Computed values

| formula | case | theory | remark | result |
|---|---|---|---|---|
| am-In<sub>2</sub>O<sub>3</sub> | O atom (bonded to 4 In; 3.70 Å from the defect) at an O vacancy holding one H (charge +1; as H on metal; the missing O was bonded to 4 In; nearest metals In at 2.0 Å, In at 2.1 Å, In at 2.4 Å, In at 2.4 Å and In at 3.7 Å) | r2SCAN | such values missed their lab check; a learned potential made the glass | C_Q (e²qQ/h) of ¹⁷O 3.42 MHz; electric field gradient asymmetry parameter 0.21 |
| indium gallium oxide (amorphous, 1 In per 1 Ga) | O atom (bonded to 3 In and 1 Ga at 1.86 to 2.23 Å), defect-free, quenched sample 4 | r2SCAN | such values missed their lab check; a learned potential made the glass | C_Q (e²qQ/h) of ¹⁷O 2.13 MHz; electric field gradient asymmetry parameter 0.46 |
| indium gallium oxide (amorphous, 1 In per 5 Ga) | O atom (bonded to 1 In and 2 Ga; 2.49 Å from the defect) at an O vacancy holding two H (charge 0; as two H on metals; the missing O was bonded to 1 In and 3 Ga; nearest metals Ga at 2.1 Å, Ga at 2.1 Å, In at 2.3 Å, Ga at 2.8 Å and In at 3.5 Å) | HSE06 on r²SCAN geometries | such values missed their lab check; a learned potential made the glass | C_Q (e²qQ/h) of ¹⁷O 3.66 MHz |
| amorphous InGaZnO4 of low density (5.53 g/cm³) | O atom (bonded to 3 In and 1 Zn; 3.19 Å from the defect) at an O vacancy holding one H (charge +1; as H on metal; the missing O was bonded to 1 In, 1 Ga and 1 Zn; nearest metals Zn at 1.9 Å, In at 2.1 Å, Ga at 2.7 Å, Zn at 3.4 Å and Zn at 3.4 Å) | LAK on r²SCAN geometries | such values missed their lab check; a learned potential made the glass; includes a lasting rearrangement of the glass | C_Q (e²qQ/h) of ¹⁷O 1.39 MHz |
| am-Ga<sub>2</sub>O<sub>3</sub> | O atom (bonded to 3 Ga; 3.20 Å from the defect) at an O vacancy (charge +2; the missing O was bonded to 2 Ga; nearest metals Ga at 2.4 Å, Ga at 2.7 Å, Ga at 3.0 Å, Ga at 3.3 Å and Ga at 3.5 Å) | HSE06 on r²SCAN geometries | such values missed their lab check; a learned potential made the glass | C_Q (e²qQ/h) of ¹⁷O 4.67 MHz |
| indium zinc oxide (amorphous, 5 In per 1 Zn) | O atom (bonded to 3 In at 2.08 to 2.11 Å), defect-free, quenched sample 2 | r²SCAN with semicore states | such values missed their lab check; a learned potential made the glass | C_Q (e²qQ/h) of ¹⁷O 4.60 MHz |
| amorphous 3:2:1 indium-gallium-zinc oxide | O atom (neighbours Ga at 1.82 Å (which has 4 O), In at 2.11 Å (6 O), In at 2.21 Å (4 O); 2.77 Å from the defect) at interstitial H (charge -1; as H on metal; nearest metals In at 1.7 Å, Zn at 2.8 Å, In at 3.1 Å, Ga at 3.2 Å and Ga at 3.2 Å) | LAK on r²SCAN geometries | such values missed their lab check; a learned potential made the glass; usually not the lowest form at this charge; the sign means little, as η is near 1 | C_Q (e²qQ/h) of ¹⁷O -3.54 MHz; electric field gradient asymmetry parameter 0.89 |
| amorphous In-Ga-Zn oxide (In:Ga:Zn = 1:1:4) | O atom (bonded to 2 In, 1 Ga and 1 Zn; 3.54 Å from the defect) at an O vacancy holding one H (charge -1; as H on metal; the missing O was bonded to 1 In and 3 Zn; nearest metals Ga at 1.5 Å, In at 1.8 Å, Zn at 2.5 Å, Zn at 2.6 Å and Zn at 3.3 Å) | HSE06 on r²SCAN geometries | such values missed their lab check; a learned potential made the glass; metals trap two of the electrons, and in HSE06 such forms are almost never as stable as charge +1 | C_Q (e²qQ/h) of ¹⁷O 2.86 MHz |